{"compound": "dissociation of adsorbed CHNH into adsorbed HCN and H on Pt(111)", "method": "RPBE//rev-vdW-DF2", "activation barrier from the adsorbed reactant [eV]": 1.40}
{"compound": "conversion of Ru(chd)(CO)3* to co-adsorbed Ru(cyclo[CH2CHCHCHCHCH])(CO)3* and H* on Ru(0001) covered beforehand with 3.8 CO per nm²", "system": "1.59 nm² cell, chd: 1,3-cyclohexadiene", "method": "optB88-vdW//rev-vdW-DF2", "remark": "the same calculation in rev-vdW-DF2 missed its lab check on clean surfaces' barriers", "activation barrier from the adsorbed reactant [eV]": 1.06, "energy of the transition state relative to the gas-phase reactant [eV]": -2.48}
{"compound": "decomposition of RhCl(CO)2* to Rh(CO)2* + Cl* over Al/Rh-terminated RhAl(110) in the presence of coadsorbed CH3CH(CH2)CH3 (3.0 nm⁻²)", "system": "1.01 nm² cell", "method": "optB88-vdW//rev-vdW-DF2", "remark": "the same calculation in rev-vdW-DF2 missed its lab check on clean surfaces' barriers", "activation barrier from the adsorbed reactant [eV]": 0.02, "energy of the transition state relative to the gas-phase reactant [eV]": -3.13}
{"compound": "surface reaction HCHO_ads → CH2_ads + O_ads on Mo(110) with 2.9 × 10¹⁴ cm⁻² of preadsorbed (CH3)3CN", "system": "1.75 nm² cell", "method": "optB88-vdW//rev-vdW-DF2", "remark": "the same calculation in rev-vdW-DF2 missed its lab check on clean surfaces' barriers", "activation barrier from the adsorbed reactant [eV]": 0.44, "reverse activation barrier from the separately adsorbed products [eV]": 2.19}
{"compound": "surface reaction ZrBr3* → ZrBr2* + Br* on aluminum-terminated D023-ZrAl3(110)", "method": "optB88-vdW//rev-vdW-DF2", "remark": "the same calculation in rev-vdW-DF2 missed its lab check", "activation barrier from the adsorbed reactant [eV]": 0.27}
{"compound": "dissociation of adsorbed CCCHO into adsorbed CHCC and O on Ir(100)", "method": "r2SCAN+rVV10//rev-vdW-DF2", "remark": "the same calculation in rev-vdW-DF2 missed its lab check", "activation barrier from the adsorbed reactant [eV]": 0.96}
{"compound": "dissociation of adsorbed CH2CH(CH)O into adsorbed CHCH(CH)O and H on Rh(100)", "method": "RPBE//rev-vdW-DF2", "activation barrier from the adsorbed reactant [eV]": 0.75}
{"compound": "HCO(ads) → CH(ads) + O(ads) on C54-TiSi2(131) (Si/Ti termination, a < b < c)", "method": "optB88-vdW//rev-vdW-DF2", "remark": "the same calculation in rev-vdW-DF2 missed its lab check", "activation barrier from the adsorbed reactant [eV]": 0.83}
{"compound": "dissociation of adsorbed CH3CH2I into adsorbed CH3CHI and H on W(110)", "method": "r2SCAN+rVV10//rev-vdW-DF2", "remark": "the same calculation in rev-vdW-DF2 missed its lab check; the path may rise further; only an estimate, as no saddle converged; a reactant or product has no intact minimum; further bonds break past the saddle", "activation barrier from the adsorbed reactant [eV]": 0.11, "energy of the transition state relative to the gas-phase reactant [eV]": -1.45}
{"compound": "reaction Hf(CpH)* → Hf* + CpH* on Hf/N-terminated HfN(100)", "method": "optB88-vdW//rev-vdW-DF2", "remark": "the same calculation in rev-vdW-DF2 missed its lab check; DFT didn't follow the whole path", "activation barrier from the adsorbed reactant [eV]": 2.15}
{"compound": "reaction Ru(dmbd)(CO)* → Ru(dmbd)* + CO* on Al/Ru-terminated RuAl(110)", "system": "dmbd: 2,3-dimethylbutadiene", "method": "RPBE//rev-vdW-DF2", "activation barrier from the adsorbed reactant [eV]": 0.19}
{"compound": "SiHCl3(ad) → SiCl3(ad) + H(ad) on RuSi(110) (CsCl prototype, Ru/Si-terminated) with CO precoverage 6.2 nm⁻²", "system": "0.97 nm² cell", "method": "r2SCAN+rVV10//rev-vdW-DF2", "remark": "the same calculation in rev-vdW-DF2 missed its lab check on clean surfaces' barriers; DFT didn't follow the whole path", "activation barrier from the adsorbed reactant [eV]": 0.29, "energy of the transition state relative to the gas-phase reactant [eV]": -0.37}